First-principles data

At the r²SCAN level, interstitial H in MgAg5Hg2 (space group Pbam) shows an interstitial hydrogen binding energy of -0.60 eV, a lattice volume expansion due to a single hydrogen interstitial of 3.9 Å3 and a ΔM_tot of the cell on adding one H atom of 0.00 μB.
At the r2SCAN+rVV10 level, Li2InAlS4 (space group I-4) shows a minimum site-exchange energy of two unlike atoms of 0.11 eV.
At the r²SCAN level, MgTi3N4 (201) (space group Cmmm) shows a surface energy of 1.40 J m-2.
According to r2SCAN+rVV10, the (010) surface of TlAgTe (space group Pnma) has a surface energy of 0.44 J m-2.
According to band alignment in G0W0 (on r2SCAN's bands), ordered Hg0.75Cd0.25S (001) (space group I-42m) has a G0W0 ionization potential of 6.28 eV and an E_vac − E_CBM (G0W0, most stable face) of 5.65 eV.
At the r²SCAN level, MnZr2N3 (space group Immm) (no spin) shows a crystallographic density D_x of 7.12 g/cm3, an E_coh of 6.20 eV atom⁻¹ and a total DOS at the Fermi energy of 0.29 per eV per atom.
At the r2SCAN+rVV10 level, Ag8Sn3RuTe4S8 (space group Fmm2) shows a volume of 25.9 Å^3/atom.
At the r2SCAN+rVV10 level, RbWOBr4 (space group C2/m) shows a sliding energy barrier of 4.46 meV/Å² and an interlayer sliding barrier (at the harder gap if there are two) of 4.46 meV/Å².
At the r²SCAN level, CoAl15Sn8O32 (space group P1) shows a bulk modulus B of 62 GPa.
At the r²SCAN level, Zn3GaO4 (112) (space group I-42m) (remark: on the Zn3Ga side of (112), N next to Zn, H to Ga) shows a NH3 dissociation barrier relative to the adsorbed molecule at the r2SCAN level of 0.97 eV and a r2SCAN saddle-point energy for NH3 dissociation of -0.123 eV.
At the r²SCAN level, Mg7GeSb8F40 (space group P1) shows a shear modulus of 23 GPa and an E-modulus of 58 GPa.
According to r²SCAN, BiO(NO3) (space group Aem2) has a calculated band gap of 3.33 eV.